tetragonal Ca₆AuAg in I4/mmm, #139 by HISS => density of states within about 0.4 eV of the Fermi level 0.704 states/eV per atom
tetragonal Ti₂Pt in I4/mmm, #139 by rev-vdW-DF2 => density of states within about 0.2 eV of the Fermi level 0.606 states/eV per atom, mean Fermi velocity 4.629 10⁵ m/s